Simulation summary

Re substituting for Mn in Heusler Co2MnGa (Fm-3m) (25% Re) was studied in r2SCAN+SOC, where its density of states within about 0.4 eV of the Fermi energy equals 0.566 states/eV per atom, its total spin moment ms of the cell equals 16.45 μ_B, its maximum local spin moment equals 3.264 μ_B and its largest single-atom μ_orb (magnitude) equals 0.072 μ_B.
Within HSE06, a neutral v_Ag center in Cu7Ag (No. 10) (32-atom cell) is found to have a density of states within about 0.4 eV of the Fermi energy of 0.220 states/eV per atom.
Within MS-PBEl, a neutral v_Ba center (9-fold site) in Al5Ba5P (No. 187) (44-atom cell) is found to have a density of states within about 0.4 eV of the Fermi energy of 0.296 states/eV per atom.
Within HSE06, a neutral v_Te center (next to 3 Ag and 3 Sb) in AgSbTe2 (No. 164) (36-atom cell) is found to have a density of states within about 0.4 eV of the Fermi energy of 0.310 states/eV per atom.
Within revTPSS, Sn4CdTe5 (No. 87) (remark: doubtful) is found to have a density of states within about 0.4 eV of the Fermi energy of 0.158 states/eV per atom.
A Cu_Mn center (next to 4 Co and 4 Mn) in inverse Heusler GaCoMn2 (1 in 16) was studied in GGA-PBEsol (remark: doubtful), where its density of states within about 0.4 eV of the Fermi energy equals 0.627 states/eV per atom, its spin polarisation near the Fermi level equals 36.81 %, its total spin moment ms of the cell equals 10.68 μ_B and its maximum local spin moment equals 2.644 μ_B.
AgRhSr4 (No. 15) was studied in r²SCAN, where its density of states within about 0.4 eV of the Fermi energy equals 0.577 states/eV per atom.
Within r²SCAN, Fe6IrAl (C2/m) is found to have a density of states within about 0.4 eV of the Fermi energy of 0.502 states/eV per atom, a spin polarisation near the Fermi level of -27.10 % and a maximum local spin moment of 3.017 μ_B.
Within MN12-L, a Ni_V center in V2HfH4 (No. 88) (25% Ni) is found to have a density of states within about 0.4 eV of the Fermi energy of 0.423 states/eV per atom.
Ga2AlMn3Sc6C3 (No. 12) was studied in GGA-PBEsol, where its density of states within about 0.4 eV of the Fermi energy equals 0.453 states/eV per atom and its enthalpy of mixing ΔH_mix from the P4/mmm end members Sc2MnGaC and Sc2MnAlC equals -0.813 meV per atom.
Within HSE03, Ag4PdSr (No. 187) is found to have a density of states within about 0.4 eV of the Fermi energy of 0.259 states/eV per atom.
Within HSE06, a W_Mo center (next to 3 Mo, 1 Ti and 12 V) in Mo3V8Ti (No. 156) (1 in 9) is found to have a density of states within about 0.4 eV of the Fermi energy of 0.442 states/eV per atom.